| Compound | Space group | System | Theory | Remark | Result | experiment |
|---|---|---|---|---|---|---|
| Zn2In2O5 | P63/mmc | +2% biaxial strain in the (0001) plane | PBEsol | - | lattice parameter along the a axis 3.504 Å; unit-cell edge length c 22.39 Å; calculated density 6.143 g/cm^3; average nearest-neighbor distance 2.031 Å; minimum first-shell distance around O 1.955 Å; distance from O to its farthest first-shell neighbor 2.160 Å | unstrained Zn2In2O5 ((1,2)-type, P63/mmc): a = 3.376, c = 23.15 Å |
| ordered Ga₀.₇₅Al₀.₂₅As | Pm, #6 | (001)-plane biaxial strain: +2%, cell clamped out of plane | PBEsol | - | calculated Eg 0.45 eV | Ga0.75Al0.25As (alloy, F-43m): band gap 1.81 eV (film, 300 K, direct, reflectivity) |
| Cs₂TlFeF₆ | Fm-3m, #225 | - | PBEsol | without LO-TO splitting | highest-frequency Γ mode without LO–TO splitting 496 cm⁻¹ | - |
| ordered Cd₀.₅Hg₀.₅Se₀.₅Te₀.₅ | P3m1, #156 | -1% uniaxial strain parallel to [0001] | Stillinger-Weber (force field) | - | lowest Γ-point phonon frequency excluding acoustic modes (imaginary reported as negative) 52.15 cm⁻¹ | - |
| NaBiO₂ | P2₁/m, #11 | - | r2SCAN | - | calculated Eg 1.78 eV | - |
| La2CrO6 | I-42m | on the lattice of La2MoO6 | PBEsol+U | doubtful | electron effective mass m* 1.45 m_0 | - |
| copper monoxide (CuO) | P6₃/mmc, #194 | P = 3 GPa | PBE+D3(BJ) | - | dilatation ΔV/V -6.263 % | - |
| Ba₂Mn₃As₂O₂ | I-4m2, #119 | -1% uniaxial strain parallel to [110] | PBEsol | doubtful | DOS spin polarization near EF -43.61 % | - |
| KLi₃GeO₄ | P-1, #2 | - | PBEsol | - | lattice parameter along the a axis 5.481 Å; b-axis lattice constant 5.983 Å; unit-cell edge length c 6.714 Å; calculated density 3.243 g/cm^3; average nearest-neighbor distance 1.925 Å; minimum first-shell distance around Ge 1.766 Å | - |
| cubic ScPb₂TaO₆ | - | - | PBE | doubtful: it includes the strain energy of another functional's geometry | ΔHf -2.32 eV/atom | - |
| Ti₂CN | R-3m, #166 | - | PBEsol | - | average DOS within approximately ±0.4 eV of the Fermi level 0.317 states/eV per atom | - |
| Zr₃Sc | Pm-3m, #221 | +3.38% [110]/[001] shear strain | PBEsol | - | electronic DOS g(EF) 1.590 states/eV per atom | - |
| TiNbGa₂ | Pmmm, #47 | (001)-plane biaxial strain: -2.25%, cell clamped out of plane | SCAN | - | calculated Eg 0.00 eV | - |
| PbZnSb₄O₁₂ | P-31m, #162 | - | SevenNet-l3i5 (machine-learned potential) | - | ΔHf -1.40 eV/atom | - |
| ordered Cd₀.₅Mg₁.₅SnO₄ | Imm2, #44 | - | MACE-MPA-0 (machine-learned potential) | - | ΔHf -2.19 eV/atom | - |
| HfSiC2 | P63mc | - | PBEsol | - | ΔHf -0.03 eV/atom | - |
| ordered Cd₀.₅Zn₀.₅Sc₂O₄ | F-43m, #216 | - | PBE | - | electron effective mass m* 0.40 m_0 | - |
| PtCuAl2 | Cm | - | PBE | - | calculated density 9.038 g/cm^3; average nearest-neighbor distance 2.571 Å; lattice parameter along the a axis 8.761 Å; b-axis lattice constant 3.349 Å; unit-cell edge length c 4.132 Å; lattice parameter β (conventional cell) 108.7 deg | - |
| Cu₃Sn | P6₃/mmc, #194 | uniaxially strained by +3% along [1-100], zero transverse strain | PBEsol | - | lowest Γ-point phonon frequency excluding acoustic modes (imaginary reported as negative) 79.43 cm⁻¹ | - |
| ZrWSi₂ | Pmmm, #47 | - | r2SCAN | doubtful: it includes the strain energy of another functional's geometry | ΔHf -0.09 eV/atom | - |
| Cd3S3O10 | P21 | - | HSE06@PBE | - | calculated minimum direct energy gap 5.022 eV | - |
| CoPtPdMn | Pmmm, #47 | -1.6% uniaxial strain parallel to [010] | PBE | - | distance from Co to its farthest first-shell neighbor 2.712 Å; mean strain normal to the load axis 0.606 % | - |
| Cu₂CdSnO₄ | P-3m1, #164 | (0001) plane strained biaxially by +1.2% | PBEsol | - | atomic volume 14.7 Å³/atom | - |
| B₂AsSb | P-4m2, #115 | - | PBEsol | doubtful | electron effective mass m* 0.30 m_0 | - |
| GeSi₂ | Imm2, #44 | - | r2SCAN | - | atomic volume 20.9 Å³/atom | - |
| Li₂HfN₂ | P-3m1, #164 | - | PBEsol | - | stiffness matrix element C33 205.0 GPa; stiffness matrix element C44 114.5 GPa; Poisson's ratio (Voigt–Reuss–Hill average) 0.161; longitudinal wave speed cL in a polycrystal 6.455 km s⁻¹; isotropic aggregate VS 4.105 km s⁻¹; Debye temperature ΘD from the average sound velocity 629.0 K | - |
| A15 vanadium-gallium | - | +3.6% [001]/[110] shear strain | PBE | - | average nearest-neighbor distance 2.464 Å; minimum first-shell distance around V 2.394 Å; distance from V to its farthest first-shell neighbor 3.043 Å | - |
| TiWCu₂S₄ | P3m1, #156 | P = 1 GPa | PBE | - | atomic volume 15.9 Å³/atom | - |
| columbite titanium(IV) oxide | - | P = 6 GPa | r2SCAN | - | calculated minimum direct energy gap 3.158 eV | TiO2 (anatase, I41/amd) at ambient pressure: smallest direct gap 3.5 eV |
| MgHfZr2 | Pmm2 | at 8 GPa | SCAN | - | average DOS within approximately ±0.2 eV of the Fermi level 0.990 states/eV per atom; average vF 2.283 10⁵ m/s | - |
| Ag5CuBi2 | Pmm2 | - | MACE-MPA-0 (machine-learned potential) | - | atomic volume 20.7 Å³/atom | - |
| Ag₂Cu₃NiSn₂ | Amm2, #38 | (001) plane strained biaxially by +2% | PBEsol | doubtful | strain energy 5.151 meV/atom | - |